Calculated properties

We ran BEEF-vdW on SnAuAg$_{4}$ (C2, #5) and found that its density of states N(E) averaged over approximately E$_{F}$ ± 0.2 eV is 0.283 states/eV per atom. We ran rVV10 on 1T-TaS$_{2}$ and found that its density of states N(E) averaged over approximately E$_{F}$ ± 0.2 eV is 0.540 states/eV per atom and its ⟨v$_{F}$⟩ is 4.987 10⁵ m/s. We ran r2SCAN+SOC on WTi$_{2}$ (C2/m, #12) and found that its density of states N(E) averaged over approximately E$_{F}$ ± 0.2 eV is 1.383 states/eV per atom. When alpha-Sn (Fd-3m) (+0.8% uniaxial strain along [001]) is calculated with HSE03, the density of states N(E) averaged over approximately E$_{F}$ ± 0.2 eV is 0.016 states/eV per atom. We ran DFT (PBEsol) on α-NiS (P6$_{3}$/mmc, #194) and found that its density of states N(E) averaged over approximately E$_{F}$ ± 0.2 eV is 0.599 states/eV per atom. When W2MoPt (Pmmm) is calculated with optB88-vdW, the density of states N(E) averaged over approximately E$_{F}$ ± 0.2 eV is 0.876 states/eV per atom and the ⟨v$_{F}$⟩ is 4.021 10⁵ m/s. When γ-CuTi (P4/nmm, #129) (-1.2% (100) biaxial strain) is calculated with WC, the density of states N(E) averaged over approximately E$_{F}$ ± 0.2 eV is 0.615 states/eV per atom and the ⟨v$_{F}$⟩ is 3.834 10⁵ m/s. When CoHfGe$_{2}$Si$_{2}$ (R3m, #160) is calculated with DFT (PBEsol), the density of states N(E) averaged over approximately E$_{F}$ ± 0.2 eV is 0.270 states/eV per atom, the Voigt–Reuss–Hill shear modulus is 71.34 GPa, the E$_{Hill}$ is 182.7 GPa, the elastic constant C$_{11}$ is 202.0 GPa, the elastic constant C$_{12}$ is 107.6 GPa and the elastic constant C$_{13}$ is 85.45 GPa. We ran HSEsol+SOC on CdAuCs$_{2}$I (P4/nmm, #129) (under 4 GPa pressure) (remark: doubtful) and found that its density of states N(E) averaged over approximately E$_{F}$ ± 0.2 eV is 0.241 states/eV per atom. When AlInNi$_{2}$Pt$_{2}$Ti$_{2}$ (P$\bar{4}$m2, #115) (under 9 GPa pressure) is calculated with r2SCAN+SOC, the density of states N(E) averaged over approximately E$_{F}$ ± 0.2 eV is 0.741 states/eV per atom. We ran hybrid DFT (HSE06) on AlGa$_{4}$N$_{4}$As (I$\bar{4}$m2, #119) (under 10 GPa pressure) and found that its density of states N(E) averaged over approximately E$_{F}$ ± 0.2 eV is 0.045 states/eV per atom. We ran DFT (LDA) on Zn$_{4}$AuTi (P6/mmm, #191) and found that its density of states N(E) averaged over approximately E$_{F}$ ± 0.2 eV is 0.487 states/eV per atom. When AuPtZr$_{2}$ (P4/mmm, #123) is calculated with DFT (LDA), the density of states N(E) averaged over approximately E$_{F}$ ± 0.2 eV is 0.989 states/eV per atom and the ⟨v$_{F}$⟩ is 5.202 10⁵ m/s. We ran DFT (LDA) on IrCrTa$_{2}$ (P4/mmm, #123) (under 4 GPa pressure) and found that its density of states N(E) averaged over approximately E$_{F}$ ± 0.2 eV is 0.628 states/eV per atom and its ⟨v$_{F}$⟩ is 4.045 10⁵ m/s. When ZnPt$_{2}$Ir (P4/mmm, #123) is calculated with SCAN, the density of states N(E) averaged over approximately E$_{F}$ ± 0.2 eV is 0.661 states/eV per atom and the ⟨v$_{F}$⟩ is 5.021 10⁵ m/s. We ran DFT (PBEsol) on IrNi4 (I4/m) and found that its density of states N(E) averaged over approximately E$_{F}$ ± 0.2 eV is 1.725 states/eV per atom, its spin polarization near the Fermi level is 0.16 %, its Voigt–Reuss–Hill shear modulus is 112.2 GPa, its E$_{Hill}$ is 293.1 GPa, its elastic constant C$_{11}$ is 371.6 GPa and its elastic constant C$_{12}$ is 185.3 GPa.